With HSE, we obtain for an iron-on-calcium substitution in CaCuO2 [P4/mmm] (1 in 8) a largest spin moment on one atom of 4.153 μB.

With GGA-PBEsol, we obtain for a neutral Cd-on-Ca antisite in CaH2CdO2Cl2 [P3m1] (32-atom cell, from the pure elements) a formation energy of 4.18 eV.